First-principles data

r²SCAN run on O dangling bond (backed by one Si) near the interface of SiO2 on Si(001), 3.8 Å into the amorphous SiO2 from interface 1, total charge 0, reaction: O-H → bare O + H on a nearby anion (remark: one path at one site in one model; not checked against measurements) finished: reaction energy ΔEr (EFS − EIS) = 2.28 eV
RPBE run on unsaturated As bond with As, Ga and In back-bonds, one each, near the interface of Al2O3 on As-terminated In0.5Ga0.5As(001), 1.3 Å into the In0.5Ga0.5As from interface 1, the upper As-terminated (001) face of In0.5Ga0.5As against Al2O3, total charge 0, reaction: As-H + H2O → As-OH + H2 (remark: one path at one site in one model; an end point may not be fully relaxed; the path dips below its end; not checked against measurements) finished: reaction energy ΔEr (EFS − EIS) = 0.13 eV
LC-ωPBE run on Si dangling-bond defect of the Si_2O≡Si type near the interface of Al2O3 on Si(001), 0.6 Å into the Si from interface 1, the upper (001) face of Si against Al2O3, total charge 0, reaction: Si• + H2O → Si-OH + H (remark: one path at one site in one model; the released atom ends up bonded, not free; an end point may not be fully relaxed; the path dips below its start; not checked against measurements) finished: reaction energy ΔEr (EFS − EIS) = -0.52 eV
r²SCAN run on Si dangling bond with three Si back-bonds in the near-interface region of Si(001) covered by HfO2, 0.6 Å into the Si from interface 1, the upper (001) face of Si against HfO2, total charge 0, reaction: among the atoms of Si• + HF, a step that breaks Si-Si, Hf-F and O-H and forms Si-F, Si-H and O-Hf (remark: one path at one site in one model; an end point may not be fully relaxed; the path dips below its end; not checked against measurements) finished: reaction energy ΔEr (EFS − EIS) = -0.11 eV
HISS run on N DB with three Ga back bonds near the Al2O3/(0001) GaN interface, 1.0 Å into the GaN from interface 2, the N face, (000-1), of GaN against Al2O3, total charge +1, reaction: among the atoms of N-H + H on an anion, a step that breaks N-H, O-H, Al-O, Al-O and Al-O and forms N-H, O-Al and O-H (remark: one path at one site in one model; the reactants have a lower arrangement; not checked against measurements) finished: reaction energy ΔEr (EFS − EIS) = -0.79 eV
r²SCAN run on As dangling bond (backed by two Ga and one As) near the interface of Al2O3 on As-terminated GaAs(001), 1.6 Å into the GaAs from interface 2, the lower As-terminated (001) face of GaAs against Al2O3, total charge 0, reaction: As-H → bare As + H in a nearby bond (remark: one path at one site in one model; the bonds that change differ from those named; not checked against measurements) finished: reaction energy ΔEr (EFS − EIS) = -0.43 eV
r²SCAN run on regular O site near the interface between amorphous InGaZnO4 and amorphous Al2O3 on top of it, 6.4 Å into the amorphous InGaZnO4 from interface 1, total charge +1, reaction: among the atoms of O-H, a step that breaks In-O, Zn-O and O-H and forms Zn-O and O-H (remark: one path at one site in one model; not checked against measurements) finished: reaction energy ΔEr (EFS − EIS) = 0.33 eV
HSE06 run on an O vacancy near the interface of amorphous SiO2 on amorphous InGaZnO4 (model 2), 0.5 Å into the amorphous InGaZnO4 from interface 2, total charge 0, reaction: among the atoms of the O vacancy + H2, a step that breaks In-Si, Zn-O and H-H and forms In-O, In-O, In-O, In-H, Zn-O, Zn-O and Si-H (remark: one path at one site in one model; not checked against measurements) finished: reaction energy ΔEr (EFS − EIS) = -0.93 eV
HSE06 run on a Ge dangling bond (backed by three Ge) near the interface of Al2O3 on Ge(001), 0.7 Å into the Ge from interface 1, the upper (001) face of Ge against Al2O3, total charge +1, reaction: Ge-H + H on an anion → bare Ge + H2 (remark: one path at one site in one model; the atom ends bonded to another, not bare; an end point may not be fully relaxed; the reactants have a lower arrangement; not checked against measurements) finished: reaction energy ΔEr (EFS − EIS) = 0.90 eV
RPBE run on O vacancy near the interface of amorphous Al2O3 on cubic bixbyite In2O3(001), 0.1 Å into the bixbyite In2O3 from interface 2, total charge 0, reaction: the O vacancy + H2 → 2 H on its cations (remark: one path at one site in one model; may include a change elsewhere in the stack; not checked against measurements) finished: reaction energy ΔEr (EFS − EIS) = -0.72 eV
HISS run on Si dangling bond with three Si back-bonds in the near-interface region of Si(001) covered by Si2N2O, 1.0 Å into the Si from interface 2, total charge 0, reaction: Si• + HF → Si-F + H (remark: one path at one site in one model; the released atom ends up bonded, not free; an end point may not be fully relaxed; not checked against measurements) finished: reaction energy ΔEr (EFS − EIS) = -0.56 eV
HISS run on O-vacancy defect near the interface of an amorphous ZrO2 film on amorphous Al2O3, 0.1 Å into the amorphous Al2O3 from interface 1, total charge 0, reaction: the O vacancy + H2 → 2 H on its cations (remark: one path at one site in one model; the start was held apart, and is no minimum; the H2 is bound to the site; not checked against measurements) finished: reaction energy ΔEr (EFS − EIS) = -1.57 eV
HISS run on a regular Hf-O bond near the interface of amorphous HfO2 on amorphous SiO2, 2.1 Å into the amorphous HfO2 from interface 1, total charge 0, reaction: among the atoms of Hf-O + NH3, a step that breaks Hf-O, Hf-O, Hf-O, Hf-O, Hf-O, Hf-O, Hf-O and N-H and forms Hf-O, Hf-N, Hf-O and O-H (remark: one path at one site in one model; an end point may not be fully relaxed; not checked against measurements) finished: reaction energy ΔEr (EFS − EIS) = 2.58 eV
HISS run on N dangling bond (backed by two Si) near the interface of Si3N4 on the polar faces of Al0.25Ga0.75N, 3.3 Å into the amorphous Si3N4 from interface 2, the N face, (000-1), of Al0.25Ga0.75N against Si3N4, total charge 0, reaction: N• + H2 → N-H + H (remark: one path at one site in one model; the released atom ends up bonded, not free; an end point may not be fully relaxed; the path dips below its end; the reactants have a lower arrangement; not checked against measurements) finished: reaction energy ΔEr (EFS − EIS) = -1.81 eV
r2SCAN+rVV10 run on N3≡Ga• dangling bond near the SiO2/Al0.25Ga0.75N polar-face interfaces, 0.6 Å into the Al0.25Ga0.75N from interface 1, the metal face, (0001), of Al0.25Ga0.75N against SiO2, total charge 0, reaction: Ga• + HCl → Ga-Cl + H (remark: one path at one site in one model; the released atom ends up bonded, not free; an end point may not be fully relaxed; may include a change elsewhere in the stack; the path dips below its start; not checked against measurements) finished: reaction energy ΔEr (EFS − EIS) = -0.51 eV
r2SCAN+rVV10 run on regular Zn-O bonding site near the all-amorphous interface of HfO2 on InGaZn4O7, 0.2 Å into the amorphous HfO2 from interface 1, total charge 0, reaction: among the atoms of Zn-O + H2O, a step that breaks O-Hf and O-H and forms Ga-O, Zn-O, Zn-O, O-Hf and O-H (remark: one path at one site in one model; the products have a lower arrangement; not checked against measurements) finished: reaction energy ΔEr (EFS − EIS) = 0.52 eV
r2SCAN+rVV10 run on an O vacancy near the interface of amorphous HfO2 on amorphous In2O3, 1.0 Å into the amorphous HfO2 from interface 1, total charge 0, reaction: the O vacancy + H2 → 2 H on its cations (remark: one path at one site in one model; an end point may not be fully relaxed; may include a change elsewhere in the stack; the path dips below its end; not checked against measurements) finished: reaction energy ΔEr (EFS − EIS) = -1.11 eV
HISS run on regular In-O bonding site near the all-amorphous interface of Al2O3 on InGaZn4O7, 2.0 Å into the amorphous InGaZn4O7 from interface 2, total charge 0, reaction: In-O + H2O → In-OH + H-O (remark: one path at one site in one model; not checked against measurements) finished: reaction energy ΔEr (EFS − EIS) = -0.15 eV
r2SCAN+rVV10 run on near-interface Si dangling bond (back bonds: 2 Si, 1 O) in a HfO2/SiO2/Si(001) stack, 0.5 Å into the Si from interface 4, the lower (001) face of Si against SiO2, total charge 0, reaction: Si-H + H2O → Si-OH + H2 (remark: one path at one site in one model; the products have a lower arrangement; not checked against measurements) finished: reaction energy ΔEr (EFS − EIS) = 1.03 eV
r2SCAN+rVV10 run on regular Zn-O bonding site near the all-amorphous interface of HfO2 on InGaZnO4, 0.4 Å into the amorphous HfO2 from interface 1, total charge 0, reaction: Zn-O + H2 → Zn-H + H-O (remark: one path at one site in one model; the reactants have a lower arrangement; the products have a lower arrangement; not checked against measurements) finished: reaction energy ΔEr (EFS − EIS) = 0.39 eV
r²SCAN run on an O vacancy near the interface of amorphous La2O3 on amorphous SiO2, 0.5 Å into the amorphous La2O3 from interface 1, total charge +2, reaction: H in the O vacancy + H on a nearby anion → the vacancy + H2 (remark: one path at one site in one model; the end is hardly a minimum; not checked against measurements) finished: reaction energy ΔEr (EFS − EIS) = 3.44 eV
r2SCAN+rVV10 run on near-interface dangling-bond defect on a Si atom bonded to three C atoms, in SiO2 on the polar (0001)/(000-1) surfaces of 4H-SiC, 0.8 Å into the 4H-SiC from interface 1, the Si face, (0001), of 4H-SiC against SiO2, total charge 0, reaction: Si• + NH3 → Si-NH2 + H (remark: one path at one site in one model; an end point may not be fully relaxed; the path dips below its start; not checked against measurements) finished: reaction energy ΔEr (EFS − EIS) = 1.80 eV
RPBE run on regular Al-O bonding site near the all-amorphous interface of Al2O3 on In3GaZn2O8, 0.0 Å into the amorphous Al2O3 from interface 1, total charge 0, reaction: among the atoms of Al-O + H2, a step that breaks In-O, In-O, Zn-O, O-Al, O-Al, Al-O and H-H and forms Ga-H, Ga-O, In-H, Zn-O, Zn-O, O-Al, O-H and Al-O (remark: one path at one site in one model; may include a change elsewhere in the stack; not checked against measurements) finished: reaction energy ΔEr (EFS − EIS) = 0.18 eV
HSE06 run on a Si dangling bond (backed by one Ge, one O and one Si) near the interface of HfO2/SiO2 on Si0.75Ge0.25(001) strained to Si, 0.6 Å into the Si0.75Ge0.25 from interface 1, the upper (001) face of Si0.75Ge0.25 against SiO2, total charge -1, reaction: Si-H + H in a bond of the channel → bare Si + H2 (remark: one path at one site in one model; the bonds that change differ from those named; an end point may not be fully relaxed; this method missed its lab check) finished: reaction energy ΔEr (EFS − EIS) = -0.96 eV